[r2SCAN + Boltzmann transport with a constant relaxation time] OsSi2 (No. 12), structure optimized with r2SCAN, axes chosen so that a > c > b (remark: this method missed its lab check on Hall coefficients for a constant mean free path; it has a gap, or nearly one, in some functional, so may be no metal; a component's sign depends on the scattering that is assumed; so anisotropic that a polycrystal's value can lie far from the mean): ordinary weak-field Hall coefficient at 295 K (negative if electron-like) (averaged over directions) = -21.6 ×10⁻¹⁰ m³/C
[rev-vdW-DF2] Ti(CH3CH(CH3)O)3(CH3C(CH3)O) adsorbed on Si/Ti-terminated C54-TiSi2(131) (axes a < b < c): net Bader charge on the adsorbate = -1.30 e, work function change on adsorption (one adsorbate per 1.84 nm²) = -0.77 eV, highest harmonic wavenumber of the adsorbate = 3048 cm-1
[rev-vdW-DF2//r2SCAN+rVV10] bare W(110), reaction HfCl4 → HfCl3* + Cl* at a full inhibitor layer of pentanenitrile (bound by BuCN → C5H8N* + ½ H2; 2.7 per nm²), 1.48 nm² cell (remark: not checked against measurements; the top may be a constrained point on the way into the layer): transition-state energy (relative to the separated reactants) = -0.13 eV, shift of the transition-state energy by the inhibitor (inhibited less uninhibited surface, each at its best site) = 2.49 eV
[HISS + transition-state theory with a kT/h prefactor] O-vacancy defect near the interface of an amorphous SiO2 film on amorphous InGaZnO4 (model #2), 0.5 Å into the amorphous SiO2 from interface 2, total charge +2, reaction: H in the O vacancy + H on a nearby anion → the vacancy + H2 (remark: one path at one site in one model; the reactants have a lower arrangement; not checked against measurements): log10 of the zero-point-corrected forward rate per second (at 125 °C) = 10.4, log10 of the zero-point-corrected forward rate per second (at 400 °C) = 11.6
[rev-vdW-DF2] SiCl2(CH3)2/Ru(0001) adsorption system: shortest bond from adsorbate Cl to surface Ru = 2.62 Å, longest C-Si bond length within the adsorbate = 1.86 Å, Si-Cl bond length within the adsorbate = 2.10 Å
[r2SCAN+rVV10] rs-MgO, film orientation: (001), biaxial strain: +2%, SG: I4/mmm (remark: not checked against measurements): calculated band gap = 5.43 eV
[r2SCAN+rVV10] amorphous SiO2 with 4.1 × 10¹⁴ F atoms/cm², etch step (*O)SiF3 + HF(g) + NH3(g) → *OH + NH3(g) + SiF4(g) (HF breaking the last Si-O back bond, with NH3 as the proton's relay; once the site has reacted with 1 HF), reaction site: Si, initial bonds to F: 1.56, 1.57 and 1.57 Å, to O: 1.61 Å, bond broken: 1.61 Å, cell area: 1.45 nm² (remark: one patch of a glass that a learned potential made; one site of one small amorphous model; the saddle covers only a later part of the step; the surface is metastable, as it has a lower form; so low a frequency is only rough): lower bound on the transition state's imaginary frequency = 105 cm-1
[r2SCAN] RuAl (Pm-3m), in shear on (110) along [001], other stresses relaxed (remark: not checked against measurements; run without spin, though a magnetic state lies lower at the highest stress; in r2SCAN an instability sets in before the peak): engineering shear strain at the peak stress = 24.5 %
[r2SCAN+rVV10//rev-vdW-DF2] HCO(ads) → CO(ads) + H(ads) on RhAl(110) with mixed Al/Rh termination (remark: the same calculation in rev-vdW-DF2 missed its lab check): activation barrier from the adsorbed reactant = 0.68 eV
[ωB97M-V/SMD//B3LYP-D4] the aqueous cleavage of the Al-O bond of [Al(OH)3-OSi(OH)3]⁻ (a cluster model of a silicate of Al) by H3PO4, 3 further explicit waters, etchant at 1 mol/L, a path on which the metal first binds the new group (remark: this method missed its lab check; includes the metal's uptake of water; the metal may hold too few waters; forms with a further bridge, which can be much lower, were left out): electronic energy of the product complex relative to the separated reactants = -96.8 kJ/mol
[HSE06] beta-Si3N4, (V(N) + C(Si)) complex, charge 0, spin 1/2, on the N site with 3 Si at a mean 1.73 Å, about Cs symmetry, nucleus: C with 3 N at 1.45 to 1.46 Å, part of the defect and with the most spin: principal ¹³C hyperfine value (smallest in size) = 181 MHz, principal ¹³C hyperfine value (middle in size) = 182 MHz, principal ¹³C hyperfine value (largest in size) = 392 MHz, core-polarization part of the isotropic ¹³C hyperfine coupling = -80.4 MHz
[r2SCAN+rVV10] antipolar orthorhombic (Pbca) ZrO2 with Al on 3.12% of the cation sites, Gd on 3.12% of the cation sites and compensating vacancies on 1.56% of the O sites, stress-free, one quasi-random Zr30AlGdO63 cell (remark: not checked against measurements): energy relative to the polar Pca21 phase = -13.6 meV per formula unit
[RPBE//r2SCAN+rVV10] Ti(0001) with 0.8 F per nm² on its terrace, etch step *TiF + *F → TiF2(g) (the Ti is an adatom, and takes F from the terrace), 1.19 nm² cell (remark: not checked against measurements; a higher saddle may lie on the way; its electronic state is in doubt; r2SCAN+rVV10's magnetism here may be an artefact; the open-shell product is less sure): overall barrier (largest rise from any state to a later one, desorption included) = 3.27 eV
[harmonic transition-state theory on optB88-vdW//rev-vdW-DF2] the reaction AlHCl* → AlH* + Cl* on Al/Ir-terminated IrAl(110) (remark: the same calculation in rev-vdW-DF2 missed its lab check on barriers; a bond is so stretched that an adsorbate may be little more than its pieces): log10 of the forward rate constant in s⁻¹ (200 °C) = 1.3, log10 of the forward rate constant in s⁻¹ (300 °C) = 3.2, log10 of the forward rate constant in s⁻¹ (400 °C) = 4.5
[HISS] 4H-SiC (No. 186), Mo(Si) center, Si_k site, net magnetic moment 0 μB when the charge is +2 and 1 μB when it is +1 (remark: such barriers missed their lab check, and real ones can be far lower): classical capture barrier from the configuration-coordinate curves (hole capture at charge +1) = 0.03 eV, Marcus capture barrier (hole capture at charge +1) = 0.03 eV
[HISS] F dopant at the O site of amorphous In-Zn-O with cation ratio In:Zn = 2:1, site: O, original coordination: 3 In (2.09, 2.09, 2.12 Å), Fermi level: CBM, reference states: ½F2 and ½O2 (remark: a learned potential made the glass; not checked against measurements; one site in one model): formation energy (charge +1) = -1.43 eV
[HSE06 ΔSCF on r2SCAN geometries] amorphous InGaZnO4, In atom (with a share of the trapped electrons; neighbours O at 2.17, 2.22 and 2.23 Å; nearest metal Zn at 2.58 Å; 1.42 Å from the defect) at an O vacancy holding one H (charge -1; as H on metal; the missing O was bonded to 1 In and 3 Zn; nearest metals In at 1.4 Å, Zn at 2.2 Å, Zn at 2.4 Å, Zn at 3.0 Å and In at 3.2 Å) (remark: not checked against measurements; a learned potential made the glass; metals trap two of the electrons, and in HSE06 such forms are almost never as stable as charge +1; includes a lasting rearrangement of the glass; without the cell's charged background, about 0.2 eV higher per unit of positive charge): core-level In 3d binding-energy shift (relative to its element's mean in the defect-free film) = -0.35 eV
[HSE06 at r2SCAN's lattice] wurtzite GaN (No. 186), (H(i) + F(N)) complex, charge +1, C1 symmetry, local vibrational mode: the 2nd highest of 4: harmonic wavenumber (72-site cell, one k-point) = 1032 cm-1
[r2SCAN] zinc-blende AlAs (F-43m), Ti on Al's site, charge +1: distance from Ti to As (the 4 nearest As) = 2.48 Å, stretching force constant between Ti and As (the 4 nearest As) = 7.3 eV/Å²
[rev-vdW-DF2] CH3C(CH2)OH/Co(0001) adsorption system: zero-point energy change on adsorption = -0.03 eV, net Bader charge on the adsorbate = -0.35 e, work function change on adsorption (one adsorbate per 0.85 nm²) = -0.99 eV, highest harmonic wavenumber of the adsorbate = 3515 cm-1
[HSE06] Pca2₁ ZrO2 with 12.5% Sb on cation sites, compensated by vacancies on 3.12% of O sites, no applied stress, one SQS realization with cell contents Zr28Sb4O62 (remark: not checked against measurements): calculated band gap (counting any defect levels) = 3.50 eV
[r2SCAN-D4/SMD//B3LYP-D4] Si–N scission by OH⁻(aq) in SiH2(NH2)-NHSiH3 (H-rich nitride/polysilazane cluster model), 3 additional explicit water molecules, 1 M etchant, associative mechanism (remark: this method missed its lab check): Gibbs energy of the reactant complex relative to the separated reactants (25 °C) = 27.9 kJ/mol, Gibbs energy of the first transition state relative to the separated reactants (Si-O forms and H transfer, 25 °C) = 44.0 kJ/mol, Gibbs energy of the intermediate relative to the separated reactants (adduct, 25 °C) = 8.9 kJ/mol, Gibbs energy of the second transition state relative to the separated reactants (Si-N breaks and 2 H transfers, 25 °C) = 35.4 kJ/mol, Gibbs energy of the product complex relative to the separated reactants (25 °C) = -31.5 kJ/mol
[r2SCAN-D4//ωB97X-D3(BJ)] process e⁻ + MoO(NH2) → MoO + NH2⁻ (dissociative attachment, gas phase) (remark: not checked against measurements): thermochemical threshold energy at 0 K = 3.36 eV
[ωB97M-V//ωB97X-D3(BJ)] gaseous CrS2, name: chromium disulfide (remark: spin-contaminated): change in the cation's energy on relaxing from the neutral's geometry (the cation is rearranged) = -2.36 eV, change in the anion's energy on relaxing from the neutral's geometry = -0.27 eV
[HSE06] ZrO2 in the polar orthorhombic Pca2_1 structure with La replacing 6.25% and Ga replacing 6.25% of the cations, charge-balanced by vacancies on 3.12% of the O sites, no applied stress, one SQS realization with cell contents Zr28La2Ga2O62 (remark: not checked against measurements; the polar phase is strongly distorted): mean optical permittivity = 4.55
[r2SCAN+rVV10] rutile TiO2, (001) thin film at an equibiaxial strain of -3%, P42/mnm phase, axes of the rutile prototype with a ≤ b (remark: this method missed its lab check; r2SCAN+rVV10 missed a lab check of how strain shifts anatase's soft mode; undoped rutile TiO2 comes out much too soft): soft-mode frequency along a = 147 cm-1, soft-mode frequency along b = 147 cm-1, soft-mode frequency along c = 144 cm-1, soft-mode share of the ionic permittivity along a = 0.95, soft-mode share of the ionic permittivity along b = 0.95, soft-mode share of the ionic permittivity along c = 1
[PBEsol ΔSCF on r2SCAN+rVV10 geometries] amorphous Al2O3 bearing 7.2 fluorine atoms per square nanometer, surface Al atom (bonded to F and 3 O, and to O of the adsorbate; 1.5 Å below the adsorbate-free surface's top heavy atom) beside intact adsorbed acetylacetone (enol), coverage 0.90 × 10¹⁴ cm⁻² (remark: its lab check passed, but had no case like this; one small patch, and a learned potential made the glass; the surface is metastable, as it has a lower form; its calibration, in a metal, may not carry over): core-level Al 2p3/2 binding energy (from the vacuum level of the adsorbate-free surface, calibrated to one measured line) = 81.39 eV
[r2SCAN+rVV10 on rescaled PBEsol geometries] NiSi2, close-packed step with a triangular microfacet (type B) between (111) terraces, fluorite structure, unreconstructed, terrace ending in a whole Si-Ni-Si layer, one layer high, from the vicinal (331) surface with terraces 7.7 Å wide, third lowest-energy edge termination in PBEsol at midway chemical potentials, whose least coordinated atom is Si with 4 neighbours, with 1 more Si atom per period than the crystal and its terraces would have (remark: this method missed its lab check): step formation energy per period (chemical potentials midway between the pure elements' limits) = 1009 meV, step formation energy per length (chemical potentials midway between the pure elements' limits) = 265.5 meV/Å, step formation energy per period (Ni-rich, at pure Ni's chemical potential) = 1281 meV, step formation energy per period (Si-rich, at pure Si's chemical potential) = 738 meV
[a collision-limit estimate on PBE0-D3(BJ)] the gas-phase reaction SnF2 → SnF + F (remark: not checked against measurements; spin-orbit coupling is treated only roughly): log10 of an upper bound on the high-pressure rate constant in s⁻¹ (200 °C) = -38.4, log10 of an upper bound on the high-pressure rate constant in s⁻¹ (300 °C) = -28.9, log10 of an upper bound on the high-pressure rate constant in s⁻¹ (400 °C) = -22.2
[DD-r2SCAN] diamond cubic Si (Fd-3m), B on Si's site next to Ga on Si's site, in its lowest form at each charge (remark: the spin is unsure): relaxation volume (charge 0) = -7.8 Å³, slope of the formation energy with tensile biaxial strain in the (001) plane (charge 0) = 61 meV/%, slope of the formation energy with tensile strain under uniaxial stress along [110] (charge 0, minimum over orientations) = 8 meV/%, slope of the formation energy with tensile strain under uniaxial stress along [110] (charge 0, maximum over orientations) = 49 meV/%
[B2GP-PLYP-D3(BJ)//ωB97X-D3(BJ)] the gas-phase dissociative ionization e⁻ + RuF3Cl → RuF2Cl + F⁺ + 2 e⁻ (remark: not checked against measurements; a ground state's spin is unsure): thermochemical threshold energy at 0 K = 20.50 eV
[r2SCAN] wurtzite Ga0.75Sc0.25N with Lu on 12.5% of the cation sites, stress-free, one quasi-random Ga30Sc12Lu6N48 cell (remark: not checked against measurements): static permittivity perpendicular to c (at fixed strain) = 10.77, static permittivity along c (at fixed strain) = 14.33